Simulation summary

We ran DFT (LDA) on hexagonal As₄Ba₃P₂Sr₃ (#189) and found that its mean atomic volume is 30.8 Å3/atom.
When tetragonal intermetallic Ti₂Ru₃Al (#123) is calculated with mBEEF, the mean atomic volume is 13.9 Å3/atom.
We ran DFT-r2SCAN on monoclinic potassium thorium copper sulfide (K₂ThCu₂S₄) (#12) ((100)-plane biaxial strain: +1%) and found that its mean atomic volume is 23.5 Å3/atom.
When tetragonal scandium titanium platinum nitride (ScTi₂PtN) (#140) is calculated with DFT (LDA), the mean atomic volume is 13.8 Å3/atom.